{"formula": "amorphous SiO2 with 4.1 OH per nm²", "case": "reaction RuCpEt(CO)2 → Ru(C5H5)Et(CO)* + CO (RuCpEt(CO)2 = dicarbonyl(cyclopentadienyl)(ethyl)ruthenium) at a full inhibitor layer of acetic acid (bound by AcOH + OH* → C2H3O2* + H2O; 3.4 per nm²), less one molecule per cell,, 1.45 nm² cell, gas at 10 Pa", "xc": "transition-state theory on rev-vdW-DF2//r2SCAN+rVV10", "remark": "not checked against measurements; an unconfirmed saddle; one patch of a glass that a learned potential made; the separated products may be too high; the slab has a lower form; with estimated vibrations", "common logarithm of the net per-site reaction rate in s⁻¹ at 150 °C, competition from other reactions ignored": -21.3, "common logarithm of the net per-site reaction rate in s⁻¹ at 250 °C, competition from other reactions ignored": -17.4, "common logarithm of the net per-site reaction rate in s⁻¹ at 350 °C, competition from other reactions ignored": -14.8}
{"formula": "bare Ru(0001) surface", "case": "reaction C6H17N2Si* → CH2* + C5H15N2Si* at a full inhibitor layer of bis(dimethylamino)dimethylsilane (bound by SiMe2(NMe2)2 → SiC6H17N2* + ½ H2; 1.9 per nm²), cell footprint 1.57 nm²", "xc": "transition-state theory on rev-vdW-DF2//r2SCAN+rVV10", "remark": "r2SCAN+rVV10 missed its lab check on layers' densities and losses; faster ways of decomposing weren't searched; the product can fall back, so it assumes a further step that takes 1 s; the products may lie far above their lowest places; with estimated vibrations", "common logarithm of the net per-site reaction rate in s⁻¹ at 150 °C, competition from other reactions ignored": 5.5, "common logarithm of the net per-site reaction rate in s⁻¹ at 250 °C, competition from other reactions ignored": 4.3, "common logarithm of the net per-site reaction rate in s⁻¹ at 350 °C, competition from other reactions ignored": 3.5, "common logarithm of the net per-site reaction rate in s⁻¹ at 450 °C, competition from other reactions ignored": 2.9}
{"formula": "disordered RuO₂ layer on Ru(0001), with 3.8 OH per nm² (a model of ruthenium's native oxide)", "case": "reaction Ru(tmm)(CO)3 → Ru(tmm)(CO)2* + CO (Ru(tmm)(CO)3 = tricarbonyl(trimethylenemethane)ruthenium) at a full inhibitor layer of butylphosphonic acid (bound by BuPO3H2 + OH* → PC4H10O3* + H2O; 3.8 per nm²), less one molecule per cell,, surface cell area 1.57 nm², p = 10 Pa", "xc": "transition-state theory on r2SCAN+rVV10", "remark": "not checked against measurements; from a constrained structure, not a true saddle; its electronic state is in doubt; one patch of a glass that a learned potential made; the final products' energy is unknown; the reference layer relaxed to a lower form; with estimated vibrations", "common logarithm of the net per-site reaction rate in s⁻¹ at 150 °C, competition from other reactions ignored": -36.6, "common logarithm of the net per-site reaction rate in s⁻¹ at 250 °C, competition from other reactions ignored": -29.8, "common logarithm of the net per-site reaction rate in s⁻¹ at 350 °C, competition from other reactions ignored": -25.1}
{"formula": "bare Cu(111) surface", "case": "reaction Co(CO)3(NO) → Co(CO)3* + NO* at a full inhibitor layer of butanethiol (bound by BuSH → C4H9S* + ½ H2; 6.1 per nm²), less one molecule per cell,, surface cell area 1.48 nm², p = 10 Pa", "xc": "transition-state theory on r2SCAN+rVV10", "remark": "not checked against measurements; a higher saddle may lie on the way; no saddle was found; the product can fall back, so it assumes a further step that takes 1 s; the products lie above the transition state; with estimated vibrations", "common logarithm of the net per-site reaction rate in s⁻¹ at 150 °C, competition from other reactions ignored": -22.9, "common logarithm of the net per-site reaction rate in s⁻¹ at 250 °C, competition from other reactions ignored": -21.0, "common logarithm of the net per-site reaction rate in s⁻¹ at 350 °C, competition from other reactions ignored": -19.7}
{"formula": "wurtzite CoO(0001) with 5.7 bridging OH per nm² (a model of cobalt's native oxide), carrying the product of Mo(CO)6 → Mo(CO)5* + CO", "case": "reaction Mo(CO)5* + H2 → Mo(CO)4(H2)* + CO, surface cell area 1.40 nm², p = 10 Pa", "xc": "transition-state theory on optB88-vdW//r2SCAN+rVV10", "remark": "not checked against measurements; a lower path may exist; the ligand could probably leave far faster unaided; this method nearly closes the oxide's gap", "common logarithm of the net per-site reaction rate in s⁻¹ at 150 °C, competition from other reactions ignored": -7.3, "common logarithm of the net per-site reaction rate in s⁻¹ at 250 °C, competition from other reactions ignored": -4.7, "common logarithm of the net per-site reaction rate in s⁻¹ at 350 °C, competition from other reactions ignored": -2.9, "common logarithm of the net per-site reaction rate in s⁻¹ at 450 °C, competition from other reactions ignored": -1.6}
{"formula": "hydroxylated monoclinic HfO2(-111), with 2.3 terminal OH and 2.3 bridging OH per nm²", "case": "reaction BuSH → SBu* + H* (by S-H scission; BuSH = butanethiol), 1.31 nm² cell, gas at 10 Pa", "xc": "transition-state theory on r2SCAN+rVV10", "remark": "this method missed its lab check on sticking probabilities; the product can fall back, so it assumes a further step that takes 1 s; with estimated vibrations", "common logarithm of the net per-site reaction rate in s⁻¹ at 150 °C, competition from other reactions ignored": -0.7, "common logarithm of the net per-site reaction rate in s⁻¹ at 250 °C, competition from other reactions ignored": -2.9, "common logarithm of the net per-site reaction rate in s⁻¹ at 350 °C, competition from other reactions ignored": -4.8, "common logarithm of the net per-site reaction rate in s⁻¹ at 450 °C, competition from other reactions ignored": -6.0}
{"formula": "bare Co(0001) surface", "case": "reaction C5H7O2* + H2 → Hacac + H* at a full inhibitor layer of acetylacetone (enol) (bound by Hacac → C5H7O2* + ½ H2; 2.7 per nm²), surface cell area 1.47 nm², p = 10 Pa", "xc": "transition-state theory on r2SCAN+rVV10", "remark": "this method missed its lab check on layers' densities and losses; the loss may only thin the layer", "common logarithm of the net per-site reaction rate in s⁻¹ at 150 °C, competition from other reactions ignored": -10.9, "common logarithm of the net per-site reaction rate in s⁻¹ at 250 °C, competition from other reactions ignored": -8.3, "common logarithm of the net per-site reaction rate in s⁻¹ at 350 °C, competition from other reactions ignored": -6.5, "common logarithm of the net per-site reaction rate in s⁻¹ at 450 °C, competition from other reactions ignored": -5.2}
{"formula": "clean TiN (100) facet", "case": "reaction RuO4 → RuO3* + O* at a full inhibitor layer of benzaldehyde (bound by benzaldehyde → benzaldehyde*; 2.2 per nm²), less one molecule per cell,, surface cell area 1.78 nm², p = 10 Pa", "xc": "transition-state theory on optB88-vdW//r2SCAN+rVV10", "remark": "not checked against measurements; from a constrained structure, not a true saddle; its electronic state is in doubt; other bonds change too; with estimated vibrations", "common logarithm of the net per-site reaction rate in s⁻¹ at 150 °C, competition from other reactions ignored": 4.3, "common logarithm of the net per-site reaction rate in s⁻¹ at 250 °C, competition from other reactions ignored": 4.3, "common logarithm of the net per-site reaction rate in s⁻¹ at 350 °C, competition from other reactions ignored": 4.2}
{"formula": "clean NiAl (110) facet", "case": "reaction [C4H9S]* + HfCl4 → Cl* + [C4H9S]HfCl3 at a full inhibitor layer of butanethiol (bound by BuSH → C4H9S* + ½ H2; 6.5 per nm²), less one molecule per cell,, surface cell area 0.92 nm², p = 10 Pa", "xc": "transition-state theory on rev-vdW-DF2//r2SCAN+rVV10", "remark": "not checked against measurements; a structure isn't fully relaxed; from a constrained structure, not a true saddle; the final products' energy is unknown; the reference layer relaxed to a lower form; the top may be a constrained point on the way into the layer; with estimated vibrations", "common logarithm of the net per-site reaction rate in s⁻¹ at 150 °C, competition from other reactions ignored": -39.1, "common logarithm of the net per-site reaction rate in s⁻¹ at 250 °C, competition from other reactions ignored": -31.6, "common logarithm of the net per-site reaction rate in s⁻¹ at 350 °C, competition from other reactions ignored": -26.5}
{"formula": "bare W(110) surface", "case": "reaction MoO2Br2 → MoO2Br2* (between the inhibitors) at a full inhibitor layer of butanethiol (bound by BuSH → C4H9S* + ½ H2; 6.1 per nm²), less one molecule per cell,, surface cell area 1.48 nm², p = 10 Pa", "xc": "transition-state theory on rev-vdW-DF2//r2SCAN+rVV10", "remark": "not checked against measurements; from a constrained structure, not a true saddle; other bonds change too; the adsorbed precursor is ionized, so this holds only at about one per cell; the inhibitors move aside, over an unknown barrier; the reference layer relaxed to a lower form; the top may be a constrained point on the way into the layer; with estimated vibrations", "common logarithm of the net per-site reaction rate in s⁻¹ at 250 °C, competition from other reactions ignored": -0.6, "common logarithm of the net per-site reaction rate in s⁻¹ at 400 °C, competition from other reactions ignored": -0.7, "common logarithm of the net per-site reaction rate in s⁻¹ at 550 °C, competition from other reactions ignored": -0.7}
{"formula": "bare WC(0001), W-terminated", "case": "reaction MoO2Cl2 → MoO2Cl* + Cl* at a full inhibitor layer of aniline (bound by aniline → C6H6N* + ½ H2; 3.4 per nm²), less one molecule per cell,, surface cell area 0.88 nm², p = 10 Pa", "xc": "transition-state theory on r2SCAN+rVV10", "remark": "not checked against measurements; an upper limit; the layer has a lower form; with estimated vibrations", "common logarithm of the net per-site reaction rate in s⁻¹ at 250 °C, competition from other reactions ignored": 4.2, "common logarithm of the net per-site reaction rate in s⁻¹ at 400 °C, competition from other reactions ignored": 4.2, "common logarithm of the net per-site reaction rate in s⁻¹ at 550 °C, competition from other reactions ignored": 4.1}
{"formula": "N-MoOF₃* on AlN(0001) (surface Al terminated by 75% NH₂ and 25% NH₃), formed by reaction of MoOF₄ with N-H* and elimination of HF", "case": "reaction MoOF3* + H2 → MoHF3(OH)*, surface cell area 1.00 nm², p = 10 Pa", "xc": "transition-state theory on rev-vdW-DF2//r2SCAN+rVV10", "remark": "not checked against measurements; the adsorbed and transition states count from slightly different forms of the surface; the polar slab has an unscreened field; the precursor's own reaction is doubtful; the product can fall back, so it assumes a further step that takes 1 s; the reference surface relaxed to a lower form; with estimated vibrations", "common logarithm of the net per-site reaction rate in s⁻¹ at 150 °C, competition from other reactions ignored": -23.5, "common logarithm of the net per-site reaction rate in s⁻¹ at 250 °C, competition from other reactions ignored": -21.3, "common logarithm of the net per-site reaction rate in s⁻¹ at 350 °C, competition from other reactions ignored": -19.7, "common logarithm of the net per-site reaction rate in s⁻¹ at 450 °C, competition from other reactions ignored": -18.7}
{"formula": "amorphous TiO₂ with 4.1 OH/nm²", "case": "reaction O-H* + Ru(EtCp)(dmpd) → O-Ru(EtCp)* + Hdmpd (Ru(EtCp)(dmpd) = (2,4-dimethylpentadienyl)(ethylcyclopentadienyl)ruthenium), surface cell area 1.46 nm², p = 10 Pa", "xc": "transition-state theory on HSE06-D3(BJ)//r2SCAN+rVV10", "remark": "r2SCAN+rVV10 missed its lab check on sticking probabilities; a lower path may exist; an upper limit; one patch of a glass that a learned potential made", "common logarithm of the net per-site reaction rate in s⁻¹ at 150 °C, competition from other reactions ignored": -2.9, "common logarithm of the net per-site reaction rate in s⁻¹ at 250 °C, competition from other reactions ignored": 1.2, "common logarithm of the net per-site reaction rate in s⁻¹ at 350 °C, competition from other reactions ignored": 2.6, "common logarithm of the net per-site reaction rate in s⁻¹ at 450 °C, competition from other reactions ignored": 2.2}
{"formula": "bare Pt(111) surface", "case": "reaction Hf(NMe2)4 → Hf(NMe2)3* + NMe2* (Hf(NMe2)4 = tetrakis(dimethylamido)hafnium) at a full inhibitor layer of butylphosphonic acid (bound by BuPO3H2 → PC4H10O3* + ½ H2; 4.8 per nm²), less one molecule per cell,, surface cell area 1.67 nm², p = 10 Pa", "xc": "transition-state theory on rev-vdW-DF2//r2SCAN+rVV10", "remark": "not checked against measurements; a surface atom is drawn up, over an unknown barrier; from a constrained structure, not a true saddle; the final products' energy is unknown; the reference layer relaxed to a lower form; with estimated vibrations", "common logarithm of the net per-site reaction rate in s⁻¹ at 150 °C, competition from other reactions ignored": -47.2, "common logarithm of the net per-site reaction rate in s⁻¹ at 250 °C, competition from other reactions ignored": -39.6, "common logarithm of the net per-site reaction rate in s⁻¹ at 350 °C, competition from other reactions ignored": -34.4}
{"formula": "bare Mo(110)", "case": "reaction InCp → In* + C5H5* (InCp = (cyclopentadienyl)indium) at a full inhibitor layer of (dimethylamino)trimethylsilane (bound by SiMe3(NMe2) → SiC5H14N* + ½ H2; 2.0 per nm²), 1.54 nm² cell, gas at 10 Pa", "xc": "transition-state theory on r2SCAN+rVV10", "remark": "not checked against measurements; a higher saddle may lie on the way; from a constrained structure, not a true saddle; the inhibitors move aside, over an unknown barrier; the top may be a constrained point on the way into the layer; with estimated vibrations", "common logarithm of the net per-site reaction rate in s⁻¹ at 150 °C, competition from other reactions ignored": -2.3, "common logarithm of the net per-site reaction rate in s⁻¹ at 250 °C, competition from other reactions ignored": -1.9, "common logarithm of the net per-site reaction rate in s⁻¹ at 350 °C, competition from other reactions ignored": -1.6}
{"formula": "OH-terminated a-MoO₃ (4.1 OH/nm²) as a model for molybdenum native oxide", "case": "reaction Mo(MeCp)(CO)2(NO) → Mo(CO)2(NO)* + MeCp* (Mo(MeCp)(CO)2(NO) = dicarbonyl(methylcyclopentadienyl)(nitrosyl)molybdenum), surface cell area 1.46 nm², p = 10 Pa", "xc": "transition-state theory on r2SCAN+rVV10", "remark": "this method missed its lab check on sticking probabilities; a lower path may exist; a structure isn't fully relaxed; one patch of a glass that a learned potential made; other bonds change too; the saddle may be that of another motion; with estimated vibrations", "common logarithm of the net per-site reaction rate in s⁻¹ at 150 °C, competition from other reactions ignored": -17.2, "common logarithm of the net per-site reaction rate in s⁻¹ at 250 °C, competition from other reactions ignored": -14.4, "common logarithm of the net per-site reaction rate in s⁻¹ at 350 °C, competition from other reactions ignored": -12.5, "common logarithm of the net per-site reaction rate in s⁻¹ at 450 °C, competition from other reactions ignored": -11.2}
{"formula": "H-terminated Si₀.₅Ge₀.₅(100)-(2×1) (one H per dimer atom)", "case": "reaction Si-H* + MoO2Cl2 → Si-(MoO2Cl2·H)*, surface cell area 1.22 nm², p = 10 Pa", "xc": "transition-state theory on HSE06-D3(BJ)//r2SCAN+rVV10", "remark": "r2SCAN+rVV10 missed its lab check on sticking probabilities; one random arrangement of the alloy; the product can fall back, so it assumes a further step that takes 1 s; with estimated vibrations", "common logarithm of the net per-site reaction rate in s⁻¹ at 150 °C, competition from other reactions ignored": -3.9, "common logarithm of the net per-site reaction rate in s⁻¹ at 250 °C, competition from other reactions ignored": -5.8, "common logarithm of the net per-site reaction rate in s⁻¹ at 350 °C, competition from other reactions ignored": -7.0, "common logarithm of the net per-site reaction rate in s⁻¹ at 450 °C, competition from other reactions ignored": -7.9}
{"formula": "hydroxylated hexagonal La₂O₃(0001) (10.0 OH/nm²)", "case": "reaction O-H* + Hf(NMe2)4 → O-Hf(NMe2)3* + HNMe2 (Hf(NMe2)4 = tetrakis(dimethylamido)hafnium) at a full inhibitor layer of butanethiol (bound by BuSH + OH* → C4H9S* + H2O; 5.8 per nm²), surface cell area 1.20 nm², p = 10 Pa", "xc": "transition-state theory on optB88-vdW//r2SCAN+rVV10", "remark": "not checked against measurements; from a constrained structure, not a true saddle; the final products' energy is unknown; the slab has a lower form; the surface has many forms, and lower ones may exist; with estimated vibrations", "common logarithm of the net per-site reaction rate in s⁻¹ at 150 °C, competition from other reactions ignored": -137.8, "common logarithm of the net per-site reaction rate in s⁻¹ at 250 °C, competition from other reactions ignored": -113.0, "common logarithm of the net per-site reaction rate in s⁻¹ at 350 °C, competition from other reactions ignored": -96.1}
{"formula": "clean CoSi₂(111) surface with Si-Co-Si trilayer termination", "case": "reaction RuO4 → RuO3* + O* (with further changes of bonds), surface cell area 1.10 nm², p = 10 Pa", "xc": "transition-state theory on optB88-vdW//r2SCAN+rVV10", "remark": "r2SCAN+rVV10 missed its lab check on sticking probabilities; a higher saddle may lie on the way; a structure isn't fully relaxed; other bonds change too", "common logarithm of the net per-site reaction rate in s⁻¹ at 150 °C, competition from other reactions ignored": 4.3, "common logarithm of the net per-site reaction rate in s⁻¹ at 250 °C, competition from other reactions ignored": 4.3, "common logarithm of the net per-site reaction rate in s⁻¹ at 350 °C, competition from other reactions ignored": 4.2, "common logarithm of the net per-site reaction rate in s⁻¹ at 450 °C, competition from other reactions ignored": 4.2}
{"formula": "Ge(100)-(2×1), with one H on each dimer atom", "case": "reaction Ge-H* + SiHCl3 → Ge-Cl* + SiH2Cl2, 1.28 nm² cell, gas at 10 Pa", "xc": "transition-state theory on r2SCAN+rVV10", "remark": "this method missed its lab check on sticking probabilities", "common logarithm of the net per-site reaction rate in s⁻¹ at 150 °C, competition from other reactions ignored": -13.4, "common logarithm of the net per-site reaction rate in s⁻¹ at 250 °C, competition from other reactions ignored": -10.8, "common logarithm of the net per-site reaction rate in s⁻¹ at 350 °C, competition from other reactions ignored": -8.9, "common logarithm of the net per-site reaction rate in s⁻¹ at 450 °C, competition from other reactions ignored": -7.6}
{"formula": "hydroxylated (1̄11) surface of monoclinic ZrO₂, with 4.5 bridging OH groups per nm²", "case": "reaction MoO2(acac)2 → MoO2(acac)* + acac* (MoO2(acac)2 = bis(acetylacetonato)dioxomolybdenum), surface cell area 1.33 nm², p = 10 Pa", "xc": "transition-state theory on ωB97M-V//r2SCAN+rVV10", "remark": "r2SCAN+rVV10 missed its lab check on sticking probabilities; a lower path may exist; includes a rearrangement of the surface; other bonds change too; the saddle may be that of another motion; with estimated vibrations", "common logarithm of the net per-site reaction rate in s⁻¹ at 150 °C, competition from other reactions ignored": 3.2, "common logarithm of the net per-site reaction rate in s⁻¹ at 250 °C, competition from other reactions ignored": 4.1, "common logarithm of the net per-site reaction rate in s⁻¹ at 350 °C, competition from other reactions ignored": 4.1, "common logarithm of the net per-site reaction rate in s⁻¹ at 450 °C, competition from other reactions ignored": 3.4}
{"formula": "amorphous Al2O3 with 7.2 OH per nm²", "case": "reaction O-H* + SiMe2Cl2 → O-SiMe2Cl* + HCl (SiMe2Cl2 = dichlorodimethylsilane), 1.11 nm² cell, gas at 10 Pa", "xc": "transition-state theory on r2SCAN+rVV10", "remark": "this method missed its lab check on sticking probabilities; a lower path may exist; an adduct forms first, over the path's highest saddle; one patch of a glass that a learned potential made; the adsorbed product is no minimum; the slab has a lower form", "common logarithm of the net per-site reaction rate in s⁻¹ at 150 °C, competition from other reactions ignored": 0.9, "common logarithm of the net per-site reaction rate in s⁻¹ at 250 °C, competition from other reactions ignored": 0.5, "common logarithm of the net per-site reaction rate in s⁻¹ at 350 °C, competition from other reactions ignored": 0.3, "common logarithm of the net per-site reaction rate in s⁻¹ at 450 °C, competition from other reactions ignored": 0.1}
{"formula": "clean distorted cubic-phase TaN(100)", "case": "reaction MoCl5 → MoCl4* + Cl* at a full inhibitor layer of butylphosphonic acid (bound by BuPO3H2 → PC4H10O3* + ½ H2; 5.2 per nm²), surface cell area 1.54 nm², p = 10 Pa", "xc": "transition-state theory on r2SCAN+rVV10", "remark": "not checked against measurements; a structure isn't fully relaxed; each molecule is taken to wait as the bound ion; from a constrained structure, not a true saddle; its electronic state is in doubt; the adsorbed precursor is ionized, so this holds only at about one per cell; the final products' energy is unknown; the ideal slab's distortion is peculiar to this cell; with estimated vibrations", "common logarithm of the net per-site reaction rate in s⁻¹ at 250 °C, competition from other reactions ignored": -41.7, "common logarithm of the net per-site reaction rate in s⁻¹ at 400 °C, competition from other reactions ignored": -30.1, "common logarithm of the net per-site reaction rate in s⁻¹ at 550 °C, competition from other reactions ignored": -23.1}
{"formula": "amorphous WO3 with 4.1 OH per nm² (a model of tungsten's native oxide), carrying the product of Mo(PhEt)2 → Mo(PhEt)* + PhEt", "case": "reaction Mo(PhEt)* + H2 → MoH(PhEt)* + H* (with that H on an atom that held the fragment), surface cell area 1.46 nm², p = 10 Pa", "xc": "transition-state theory on HSE06-D3(BJ)//r2SCAN+rVV10", "remark": "not checked against measurements; a higher saddle may lie on the way; a lower path may exist; a spin crossing wasn't calculated; one patch of a glass that a learned potential made; the path runs on past a lower product; the precursor's own reaction is doubtful; the product can fall back, so it assumes a further step that takes 1 s; with estimated vibrations", "common logarithm of the net per-site reaction rate in s⁻¹ at 150 °C, competition from other reactions ignored": -13.8, "common logarithm of the net per-site reaction rate in s⁻¹ at 250 °C, competition from other reactions ignored": -13.0, "common logarithm of the net per-site reaction rate in s⁻¹ at 350 °C, competition from other reactions ignored": -12.5, "common logarithm of the net per-site reaction rate in s⁻¹ at 450 °C, competition from other reactions ignored": -12.1}